According to rev-vdW-DF2//r2SCAN+rVV10, the reaction MoCp2H2 → MoH(C5H5)2* + H* (opening one of the surface's Si-Si bonds; MoCp2H2 = bis(cyclopentadienyl)dihydridomolybdenum) on 2×1-reconstructed Si(100) with both atoms of each dimer terminated by one H apiece (1.18 nm² cell) (remark: r2SCAN+rVV10 missed its lab check on barriers) has an activation barrier (from the adsorbed state) of 1.43 eV and a transition-state energy (relative to the separated reactants) of 0.95 eV.
At the transition-state theory on PBEsol with r2SCAN+rVV10's prefactor level, a Mo self-adatom on Mo(110) with 25 at.% Pt in the outermost layer (remark: not checked against measurements; the added element's arrangement is assumed) shows a rate per path of hopping in the easiest direction (25 °C) of 5.3e-06 s⁻¹, a rate per path of hopping in the easiest direction (100 °C) of 0.019 s⁻¹, a rate per path of hopping in the easiest direction (250 °C) of 210 s⁻¹ and a rate per path of hopping in the easiest direction (400 °C) of 37000 s⁻¹.
According to r2SCAN on HSE06 geometries, a substitutional magnesium impurity at the zinc site neighboring a vacant zinc site in B4 ZnO (charge 0, spin 1, about C1 symmetry, nucleus: O with 3 Zn at 2.00 to 2.01 Å, 3.66 Å from the atom with the most spin) (remark: in a test radical the isotropic part was over 25% off the all-electron value) has an isotropic ¹⁷O hyperfine coupling a of -34.2 MHz and an axial ¹⁷O hyperfine coupling b (A∥ = a + 2b) of -40.7 MHz.
At the r2SCAN+rVV10 level, the etch step (*NH)(*O)2SiF + HF(g) → (*NH)(*O)SiF2 + *OH (HF breaking the Si-O back bond; NH in place of one of the site's O neighbours) on α-cristobalite SiO₂(101) at a single-silanol coverage of 4.9 groups/nm² (1.63 nm² cell) (remark: charges from the smooth valence density) shows a total Bader charge of the atoms that came from the gas (with the products adsorbed) of -0.17 e.
According to RPBE, Ga at the coincidence interface of Cu(111) with Ru(0001) (one solute atom per 0.72 nm², matched at 13:12 surface cells, rotated by 16.1°, Ru strained by -2.7% and -2.7%) (remark: the same calculation in r2SCAN missed its lab check; an idealized interface, with no sites tried inside the Ru; the conductor would break within itself first) has a Rice-Wang change in the work of separation per solute atom (negative if embrittling) (solute on the Ru fracture surface) of -0.02 eV.
According to r2SCAN-D4/SMD//B3LYP-D4, peracetic acid-mediated oxidation of the Ge–H bond of Ge(GeH₃)₂(SiH₃)-H (a molecular model of SiGe) in water (3 further explicit waters, etchant at 1 mol/L, one-step oxidation) (remark: this method missed its lab check; B3LYP-D4 and ωB97M-V disagree, so the saddle may be misplaced; ωB97M-V's barriers for Ge and SiGe are far above those from measured etch rates) has a Gibbs energy barrier at 25 °C (largest rise from the reactants or any minimum reached first) of 60.9 kJ/mol and a log10 of the Eyring rate per bond in s⁻¹ (25 °C, 1 mol/L of etchant) of 2.1.
At the DFT-r2SCAN level, Cu on Ga's site at the Ga core of the 90° Shockley partial in GaAs (space group F4̄3m, cubic) (Burgers vector 1/6⟨112⟩, line along ⟨110⟩, glide plane (111), core structure: glide set, with the double-period reconstruction, one defect per 16.0 Å of line) (remark: not checked against measurements) shows a transition level above the bulk valence band (+2/0, at the core) of 0.33 eV, a transition level above the bulk valence band (+1/0, in the bulk) of 0.01 eV, a transition level above the bulk valence band (0/-1, in the bulk) of 0.12 eV and a transition level above the bulk valence band (-1/-2, in the bulk) of 0.40 eV.
At the rev-vdW-DF2 level, gaseous In(iPr-guan)2(NMe2) (from the crystal with space group P21/c, 4 formula units per primitive cell, hypothetical packing copied from the Ga analogue) shows a dipole moment of 3.56 D and a mean In-N bond length of 2.230 Å.
At the ωB97M-V without VV10//ωB97X-D3(BJ) level, gaseous Ir(SiH3)(CO)3 (name: tricarbonyl(silyl)iridium) (remark: not checked against measurements) shows a mean static electronic polarizability of 17.1 Å³.
At the ωB97M-V//ωB97X-D3(BJ) level, Cl atom elimination from MoO₂ClI upon gas-phase electron capture to leave the MoO₂I⁻ anion (remark: not checked against measurements) shows a thermochemical threshold energy at 0 K of 1.30 eV.
At the r2SCAN on r2SCAN+rVV10 geometries level, the reaction Si-O + HF → Si-F + H-O of one molecule with one Si-O bond in amorphous Si2N2O (mean over 3 typical bonds) (remark: the same calculation in r2SCAN+rVV10 missed its lab check on reaction energies; a learned potential made the glass; at some sites the attacked bond doesn't fully break) shows a reaction energy (from the free gas and the empty glass, negative if favourable) of 1.27 eV.
According to binary-encounter-Bethe (BEB) theory on Hartree-Fock orbitals with an ωB97M-V threshold, gaseous Sc(SiH3)Cl2 (name: dichloro(silyl)scandium) (remark: not checked against measurements; Hartree-Fock's electronic state may differ from DFT's) has an electron-impact ionization rate coefficient (Maxwellian electrons, kT = 2 eV) of 3.9e-16 m³/s, an electron-impact ionization rate coefficient (Maxwellian electrons, kT = 3 eV) of 3.2e-15 m³/s, an electron-impact ionization rate coefficient (Maxwellian electrons, kT = 5 eV) of 2.1e-14 m³/s and an electron-impact ionization rate coefficient (Maxwellian electrons, kT = 10 eV) of 1.1e-13 m³/s.
At the RPBE//rev-vdW-DF2 level, Al(CH₃)₃Cl* dissociation into Al(CH₃)₂Cl* and CH₃* on the Al/Co-terminated CoAl(110) surface (remark: no saddle, as the path falls straight to the products; further bonds break past the saddle) shows an energy of the proposed path's top above the adsorbed reactant of 0.66 eV.
According to DD-RSH-CAM, a substitutional boron impurity at the oxygen site in tetragonal BaTiO₃ (space group P4mm, tetragonal) (on the 1b site with 2 Ti neighbours at a mean 2.05 Å) (remark: the perfect host is probably unstable at 0 K; this charge state isn't settled) has a distance from the B atom to its nearest neighbour, O (charge +5) of 1.36 Å, a displacement of the B atom from the lattice site (charge +5) of 2.40 Å, a distance from the B atom to its nearest neighbour, O (charge +3) of 1.34 Å, a displacement of the B atom from the lattice site (charge +3) of 0.82 Å, a distance from the B atom to its nearest neighbour, Ti (charge -2) of 2.05 Å and a displacement of the B atom from the lattice site (charge -2) of 0.12 Å.
At the transition-state theory on r2SCAN+rVV10 level, the reaction OH* + Hthd → thd* + H2O (Hthd = 2,2,6,6-tetramethyl-3,5-heptanedione (enol)) on non-crystalline Al₂O₃ with 7.2 surface OH groups per square nanometer (2.22 nm² cell, gas at 10 Pa) (remark: this method missed its lab check on sticking probabilities; one patch of a glass that a learned potential made; the slab has a lower form) shows a log10 of the net rate per site in s⁻¹, ignoring competing reactions (150 °C) of 4.3, a log10 of the net rate per site in s⁻¹, ignoring competing reactions (250 °C) of 4.2, a log10 of the net rate per site in s⁻¹, ignoring competing reactions (350 °C) of 3.8 and a log10 of the net rate per site in s⁻¹, ignoring competing reactions (450 °C) of 3.1.
According to LAK on r2SCAN geometries, an In atom (bonded to 6 O; 3.40 Å from the defect) at an O vacancy (charge 0; the missing O was bonded to 2 In and 1 Ga; nearest metals In at 1.5 Å, In at 1.6 Å, Ga at 2.9 Å, Ga at 3.1 Å and In at 3.4 Å) in amorphous indium gallium zinc oxide with an atomic ratio of In:Ga:Zn = 3:1:2 (remark: such values missed their lab check, which had only other elements; a learned potential made the glass; it may ionize in a larger cell; includes a lasting rearrangement of the glass) has a quadrupole coupling C_Q of ¹¹⁵In of 225 MHz.